First-principles data

Within r²SCAN, a N vacancy paired with C replacing Si in beta-Si3N4 (on the N site with 3 Si neighbours at a mean 1.74 Å, net spin 1 μB at charge -2 and 0 μB at charge -3, in a metastable form at charge -2) (remark: it has rearranged away from the named sites; the same atoms are lower as another defect; such values missed their lab check) is found to have a structural relaxation energy of the q = -2 state from the atomic positions of the q = -3 state of 1.26 eV, a mean number of phonons emitted (Huang–Rhys factor) on relaxing in charge state -2 from the charge -3 geometry of 20, an energy of the effective phonon mode at charge -2, 1D configuration coordinate for the -2/-3 transition of 58 meV, a structural relaxation energy of the q = -3 state from the atomic positions of the q = -2 state of 0.94 eV, a mean number of phonons emitted (Huang–Rhys factor) on relaxing in charge state -3 from the charge -2 geometry of 15 and an energy of the effective phonon mode at charge -3, 1D configuration coordinate for the -2/-3 transition of 54 meV.
N replacing O in ordered Hf0.5Zr0.5O2 in Pc (on the O site with 2 Hf + 2 Zr neighbours at a mean 2.19 Å, net spin 1 μB at charge +4 and 0 μB at charge +3) was studied in HISS (remark: it has rearranged away from the named sites; one charge is never the lowest (negative U); such values missed their lab check), where its structural relaxation energy of the q = +4 state from the atomic positions of the q = +3 state equals 1.52 eV, its mean number of phonons emitted (Huang–Rhys factor) on relaxing in charge state +4 from the charge +3 geometry equals 42, its energy of the effective phonon mode at charge +4, 1D configuration coordinate for the +4/+3 transition equals 32 meV, its structural relaxation energy of the q = +3 state from the atomic positions of the q = +4 state equals 1.62 eV, its mean number of phonons emitted (Huang–Rhys factor) on relaxing in charge state +3 from the charge +4 geometry equals 42 and its energy of the effective phonon mode at charge +3, 1D configuration coordinate for the +4/+3 transition equals 35 meV.
Ca replacing Ga in beta-Ga2O3 (on the Ga site with 6 O neighbours at a mean 2.00 Å, net spin 1 μB at charge 0 and 0 μB at charge -1) was studied in HSE (remark: from an extrapolated curve; such values missed their lab check), where its structural relaxation energy of the q = 0 state from the atomic positions of the q = -1 state equals 0.91 eV and its mean number of phonons emitted (Huang–Rhys factor) on relaxing in charge state 0 from the charge -1 geometry equals 25.
Within HSE, Sn replacing Hf paired with C replacing O in monoclinic HfO2 (on the O site with 4 Hf neighbours at a mean 2.20 Å, net spin 2 μB at charge 0 and 1 μB at charge -1, in a metastable form at charge 0) (remark: one charge is never the lowest (negative U); such values missed their lab check) is found to have a structural relaxation energy of the q = 0 state from the atomic positions of the q = -1 state of 0.98 eV, a mean number of phonons emitted (Huang–Rhys factor) on relaxing in charge state 0 from the charge -1 geometry of 27, an energy of the effective phonon mode at charge 0, 1D configuration coordinate for the 0/-1 transition of 29 meV, a structural relaxation energy of the q = -1 state from the atomic positions of the q = 0 state of 1.01 eV, a mean number of phonons emitted (Huang–Rhys factor) on relaxing in charge state -1 from the charge 0 geometry of 27 and an energy of the effective phonon mode at charge -1, 1D configuration coordinate for the 0/-1 transition of 31 meV.
A N vacancy paired with Al replacing Ga in wurtzite GaN (net spin 1 μB at charge +2 and 0 μB at charge +1) was studied in DD-r²SCAN (remark: one charge is never the lowest (negative U); the pair isn't bound at some charges; such values missed their lab check), where its structural relaxation energy of the q = +2 state from the atomic positions of the q = +1 state equals 0.87 eV, its mean number of phonons emitted (Huang–Rhys factor) on relaxing in charge state +2 from the charge +1 geometry equals 33, its energy of the effective phonon mode at charge +2, 1D configuration coordinate for the +2/+1 transition equals 23 meV, its structural relaxation energy of the q = +1 state from the atomic positions of the q = +2 state equals 0.98 eV, its mean number of phonons emitted (Huang–Rhys factor) on relaxing in charge state +1 from the charge +2 geometry equals 33 and its energy of the effective phonon mode at charge +1, 1D configuration coordinate for the +2/+1 transition equals 26 meV.
A vacancy of Ge in rutile GeO2 in P42/mnm (net spin 2 μB at charge 0 and 1 μB at charge -1) was studied in r²SCAN (remark: the same atoms are lower as another defect; the spin is unsure; such values missed their lab check), where its structural relaxation energy of the q = 0 state from the atomic positions of the q = -1 state equals 0.79 eV, its mean number of phonons emitted (Huang–Rhys factor) on relaxing in charge state 0 from the charge -1 geometry equals 16, its energy of the effective phonon mode at charge 0, 1D configuration coordinate for the 0/-1 transition equals 36 meV, its structural relaxation energy of the q = -1 state from the atomic positions of the q = 0 state equals 0.96 eV, its mean number of phonons emitted (Huang–Rhys factor) on relaxing in charge state -1 from the charge 0 geometry equals 19 and its energy of the effective phonon mode at charge -1, 1D configuration coordinate for the 0/-1 transition equals 40 meV.
Au on Zn's site in zinc-blende ZnSe in F-43m (net spin 1 μB at charge 0 and 0 μB at charge -1) was studied in HISS (remark: such values missed their lab check), where its structural relaxation energy of the q = 0 state from the atomic positions of the q = -1 state equals 0.23 eV, its mean number of phonons emitted (Huang–Rhys factor) on relaxing in charge state 0 from the charge -1 geometry equals 16, its energy of the effective phonon mode at charge 0, 1D configuration coordinate for the 0/-1 transition equals 13 meV, its structural relaxation energy of the q = -1 state from the atomic positions of the q = 0 state equals 0.26 eV, its mean number of phonons emitted (Huang–Rhys factor) on relaxing in charge state -1 from the charge 0 geometry equals 16 and its energy of the effective phonon mode at charge -1, 1D configuration coordinate for the 0/-1 transition equals 14 meV.
Within DD-r²SCAN, a Si vacancy paired with Sn replacing Si in quartz (SiO2) in P3221 (net spin 0 μB at charge -2 and 1 μB at charge -3) (remark: the same atoms are lower as another defect; a lower electronic state was found; it has rearranged away from the named sites; one charge is never the lowest (negative U); an unsure charge correction; from an extrapolated curve; such values missed their lab check) is found to have a structural relaxation energy of the q = -3 state from the atomic positions of the q = -2 state of 4.25 eV.
Within HISS, Rh replacing Ga in zinc blende GaP in F-43m (net spin 0 μB at charge +2 and 1 μB at charge +1) (remark: such values missed their lab check) is found to have a structural relaxation energy of the q = +2 state from the atomic positions of the q = +1 state of 0.21 eV, a mean number of phonons emitted (Huang–Rhys factor) on relaxing in charge state +2 from the charge +1 geometry of 10, an energy of the effective phonon mode at charge +2, 1D configuration coordinate for the +2/+1 transition of 18 meV, a structural relaxation energy of the q = +1 state from the atomic positions of the q = +2 state of 0.23 eV, a mean number of phonons emitted (Huang–Rhys factor) on relaxing in charge state +1 from the charge +2 geometry of 11 and an energy of the effective phonon mode at charge +1, 1D configuration coordinate for the +2/+1 transition of 20 meV.
C in an interstitial position paired with Ge on a lattice site in diamond cubic Si in Fd-3m (net spin 1 μB at charge +1 and 0 μB at charge 0) was studied in HSE (remark: such values missed their lab check), where its structural relaxation energy of the q = +1 state from the atomic positions of the q = 0 state equals 0.10 eV, its mean number of phonons emitted (Huang–Rhys factor) on relaxing in charge state +1 from the charge 0 geometry equals 3.2, its energy of the effective phonon mode at charge +1, 1D configuration coordinate for the +1/0 transition equals 32 meV, its structural relaxation energy of the q = 0 state from the atomic positions of the q = +1 state equals 0.11 eV, its mean number of phonons emitted (Huang–Rhys factor) on relaxing in charge state 0 from the charge +1 geometry equals 3.2 and its energy of the effective phonon mode at charge 0, 1D configuration coordinate for the +1/0 transition equals 34 meV.
A Zn vacancy paired with Sn replacing Ga in monoclinic InGaZnO4 in P2/m (with its cations ordered, net spin 1 μB at charge +2 and 0 μB at charge +1) was studied in DD-r²SCAN (remark: one charge is never the lowest (negative U); such values missed their lab check), where its structural relaxation energy of the q = +2 state from the atomic positions of the q = +1 state equals 1.46 eV, its mean number of phonons emitted (Huang–Rhys factor) on relaxing in charge state +2 from the charge +1 geometry equals 40, its energy of the effective phonon mode at charge +2, 1D configuration coordinate for the +2/+1 transition equals 33 meV, its structural relaxation energy of the q = +1 state from the atomic positions of the q = +2 state equals 1.65 eV, its mean number of phonons emitted (Huang–Rhys factor) on relaxing in charge state +1 from the charge +2 geometry equals 43 and its energy of the effective phonon mode at charge +1, 1D configuration coordinate for the +2/+1 transition equals 35 meV.
C replacing Al in alpha-Al2O3 (net spin 1 μB at charge -2 and 2 μB at charge -3) was studied in r²SCAN (remark: one charge is never the lowest (negative U); the spin is unsure; such values missed their lab check), where its structural relaxation energy of the q = -2 state from the atomic positions of the q = -3 state equals 1.40 eV, its mean number of phonons emitted (Huang–Rhys factor) on relaxing in charge state -2 from the charge -3 geometry equals 24, its energy of the effective phonon mode at charge -2, 1D configuration coordinate for the -2/-3 transition equals 50 meV, its structural relaxation energy of the q = -3 state from the atomic positions of the q = -2 state equals 1.80 eV, its mean number of phonons emitted (Huang–Rhys factor) on relaxing in charge state -3 from the charge -2 geometry equals 24 and its energy of the effective phonon mode at charge -3, 1D configuration coordinate for the -2/-3 transition equals 69 meV.
Ag on C's site in C in Fd-3m (net spin 1 μB at charge +2 and 2 μB at charge +1) was studied in HISS (remark: the spin is unsure; such values missed their lab check), where its structural relaxation energy of the q = +2 state from the atomic positions of the q = +1 state equals 0.20 eV, its mean number of phonons emitted (Huang–Rhys factor) on relaxing in charge state +2 from the charge +1 geometry equals 6.2, its energy of the effective phonon mode at charge +2, 1D configuration coordinate for the +2/+1 transition equals 33 meV, its structural relaxation energy of the q = +1 state from the atomic positions of the q = +2 state equals 0.20 eV, its mean number of phonons emitted (Huang–Rhys factor) on relaxing in charge state +1 from the charge +2 geometry equals 6.2 and its energy of the effective phonon mode at charge +1, 1D configuration coordinate for the +2/+1 transition equals 33 meV.
Interstitial F in fluorite CaF2 (net spin 1 μB at charge 0 and 0 μB at charge -1) was studied in HSE (remark: from an extrapolated curve; such values missed their lab check), where its structural relaxation energy of the q = 0 state from the atomic positions of the q = -1 state equals 2.04 eV and its mean number of phonons emitted (Huang–Rhys factor) on relaxing in charge state 0 from the charge -1 geometry equals 45.
Ag replacing In in bixbyite In2O3 (on the In site with 6 O neighbours at a mean 2.18 Å, net spin 1 μB at charge +1 and 0 μB at charge 0, in a metastable form at charge 0) was studied in HSE (remark: a lower electronic state was found; such values missed their lab check), where its structural relaxation energy of the q = +1 state from the atomic positions of the q = 0 state equals 0.81 eV, its mean number of phonons emitted (Huang–Rhys factor) on relaxing in charge state +1 from the charge 0 geometry equals 21, its energy of the effective phonon mode at charge +1, 1D configuration coordinate for the +1/0 transition equals 34 meV, its structural relaxation energy of the q = 0 state from the atomic positions of the q = +1 state equals 0.91 eV, its mean number of phonons emitted (Huang–Rhys factor) on relaxing in charge state 0 from the charge +1 geometry equals 26 and its energy of the effective phonon mode at charge 0, 1D configuration coordinate for the +1/0 transition equals 30 meV.
Cr replacing B in cubic BN in F-43m (net spin 4 μB at charge -1 and 5 μB at charge -2) was studied in r²SCAN (remark: such values missed their lab check), where its structural relaxation energy of the q = -1 state from the atomic positions of the q = -2 state equals 0.39 eV, its mean number of phonons emitted (Huang–Rhys factor) on relaxing in charge state -1 from the charge -2 geometry equals 3.3, its energy of the effective phonon mode at charge -1, 1D configuration coordinate for the -1/-2 transition equals 101 meV, its structural relaxation energy of the q = -2 state from the atomic positions of the q = -1 state equals 0.37 eV, its mean number of phonons emitted (Huang–Rhys factor) on relaxing in charge state -2 from the charge -1 geometry equals 3.2 and its energy of the effective phonon mode at charge -2, 1D configuration coordinate for the -1/-2 transition equals 98 meV.
Within HSE, Mo replacing Ti in rutile TiO2 (net spin 0 μB at charge +2 and 1 μB at charge +1) (remark: depends on the cell's size; such values missed their lab check) is found to have a structural relaxation energy of the q = +2 state from the atomic positions of the q = +1 state of 1.09 eV, a mean number of phonons emitted (Huang–Rhys factor) on relaxing in charge state +2 from the charge +1 geometry of 27, an energy of the effective phonon mode at charge +2, 1D configuration coordinate for the +2/+1 transition of 34 meV, a structural relaxation energy of the q = +1 state from the atomic positions of the q = +2 state of 1.08 eV, a mean number of phonons emitted (Huang–Rhys factor) on relaxing in charge state +1 from the charge +2 geometry of 32 and an energy of the effective phonon mode at charge +1, 1D configuration coordinate for the +2/+1 transition of 28 meV.
Within HSE, C replacing Al in wurtzite AlN (net spin 0 μB at charge +1 and 1 μB at charge 0) (remark: such values missed their lab check) is found to have a structural relaxation energy of the q = +1 state from the atomic positions of the q = 0 state of 1.43 eV.
Ru on Al's site in Ga7AlAs8 in F-43m (an ordered alloy) was studied in HSE (remark: unreliable, as a larger cell changes the relaxation energy greatly), where its reorganization energy for electron capture by the q = +1 defect equals 0.16 eV and its avg. phonon energy (e⁻ capture at q = +1) equals 23 meV.
Within HSE, Ag replacing Zr in monoclinic ZrO2 (net spin 0 μB at charge +1 and 1 μB at charge 0) (remark: the same atoms are lower as another defect; the spin is unsure; one charge is never the lowest (negative U); such values missed their lab check) is found to have a structural relaxation energy of the q = 0 state from the atomic positions of the q = +1 state of 1.30 eV.
Within DD-r²SCAN, Co replacing Hf in tetragonal HfSiO4 in I41/amd (net spin 3 μB at charge -2 and 2 μB at charge -3) (remark: such values missed their lab check) is found to have a structural relaxation energy of the q = -2 state from the atomic positions of the q = -3 state of 1.13 eV, a mean number of phonons emitted (Huang–Rhys factor) on relaxing in charge state -2 from the charge -3 geometry of 28, an energy of the effective phonon mode at charge -2, 1D configuration coordinate for the -2/-3 transition of 33 meV, a structural relaxation energy of the q = -3 state from the atomic positions of the q = -2 state of 1.09 eV, a mean number of phonons emitted (Huang–Rhys factor) on relaxing in charge state -3 from the charge -2 geometry of 30 and an energy of the effective phonon mode at charge -3, 1D configuration coordinate for the -2/-3 transition of 30 meV.
Within r²SCAN, an O vacancy paired with S replacing O in wurtzite ZnO in P63mc (net spin 0 μB at charge +2 and 1 μB at charge +1, in a metastable form at charge +1) (remark: one charge is never the lowest (negative U); from an extrapolated curve; such values missed their lab check) is found to have a structural relaxation energy of the q = +1 state from the atomic positions of the q = +2 state of 0.87 eV and a mean number of phonons emitted (Huang–Rhys factor) on relaxing in charge state +1 from the charge +2 geometry of 52.
O in an interstitial position paired with H in an interstitial position in 4H-SiC (net spin 1 μB at charge 0 and 0 μB at charge -1, in a metastable form at charge 0) was studied in DD-r²SCAN (remark: one charge is never the lowest (negative U); such values missed their lab check), where its structural relaxation energy of the q = 0 state from the atomic positions of the q = -1 state equals 0.50 eV, its mean number of phonons emitted (Huang–Rhys factor) on relaxing in charge state 0 from the charge -1 geometry equals 6.1, its energy of the effective phonon mode at charge 0, 1D configuration coordinate for the 0/-1 transition equals 75 meV, its structural relaxation energy of the q = -1 state from the atomic positions of the q = 0 state equals 0.70 eV, its mean number of phonons emitted (Huang–Rhys factor) on relaxing in charge state -1 from the charge 0 geometry equals 7.6 and its energy of the effective phonon mode at charge -1, 1D configuration coordinate for the 0/-1 transition equals 90 meV.
Within DD-r²SCAN, Cl replacing As in zinc blende GaAs (net spin 0 μB at charge +2 and 1 μB at charge +1) (remark: one charge is never the lowest (negative U); such values missed their lab check) is found to have a structural relaxation energy of the q = +2 state from the atomic positions of the q = +1 state of 0.53 eV, a mean number of phonons emitted (Huang–Rhys factor) on relaxing in charge state +2 from the charge +1 geometry of 35, an energy of the effective phonon mode at charge +2, 1D configuration coordinate for the +2/+1 transition of 15 meV, an energy of the effective phonon mode at charge +1, 1D configuration coordinate for the +2/+1 transition of 13 meV and a FWHM at 0 K of the luminescence from hole capture by a centre of charge +1 of 0.22 eV.